At the r2SCAN+rVV10 level, α-quartz SiO2(10-10) with 7.6 vicinal silanols per nm², after adsorbing 1.5 HCl per nm² (1.31 nm² cell) (remark: from a provisional projection) shows an average Cl–H ICOHP of added Cl bonded to 1 H of -7.26 eV and a mean ICOBI per Cl–H bond, added Cl with 1 H neighbors of 0.77.